Simulation summary

[DFT (PBEsol)] Cu2In2STe3 (space group C2): Debye temperature Θ_D from the average sound velocity = 213.8 K
[DFT (PBEsol)] MgGeN2 (space group R-3m): Debye temperature Θ_D from the average sound velocity = 821.6 K
[DFT (r2SCAN)] Ca3S2BrCl (space group Cm): Debye temperature Θ_D from the average sound velocity = 306.7 K
[hybrid DFT (HSE06)] NiRuNb2 (space group P4/mmm): Debye temperature Θ_D from the average sound velocity = 328.6 K
[PET-MAD-S 1.6 (machine-learned potential)] Pd6CdMg3Si2 (space group R3m): Debye temperature Θ_D from the average sound velocity = 346.1 K
[DFT (PBEsol)] VTi2Si6 (space group C222): Debye temperature Θ_D from the average sound velocity = 781.8 K
[DFT (PBEsol)] NbZrN2 (space group Pmma): Debye temperature Θ_D from the average sound velocity = 674.0 K
[DFT (PBEsol)] Ta2Hf2CN3 (space group Pmmm): Debye temperature Θ_D from the average sound velocity = 520.7 K
[PET-MAD-S 1.6 (machine-learned potential)] AlB3P2Sb2 (space group Cmm2): Debye temperature Θ_D from the average sound velocity = 501.1 K
[DFT-LDA] Ru2TaSi (space group P4/mmm): Debye temperature Θ_D from the average sound velocity = 423.0 K
[DFT (PBEsol)] PtNbTa2 (space group P4/mmm): Debye temperature Θ_D from the average sound velocity = 274.7 K
[DFT (PBEsol)] Sc4GeSe2O (space group P2/m): Debye temperature Θ_D from the average sound velocity = 442.4 K
[DFT (PBEsol)] HfLiZn (space group P-6m2): Debye temperature Θ_D from the average sound velocity = 290.5 K
[DFT (PBEsol)] AlCoSi (space group P21/m): Debye temperature Θ_D from the average sound velocity = 586.1 K
[SevenNet-0 (machine-learned potential)] SrAg2Se2 (space group I4/mmm): Debye temperature Θ_D from the average sound velocity = 160.3 K
[optB88-vdW] IrKS2 (space group R-3m): Debye temperature Θ_D from the average sound velocity = 325.2 K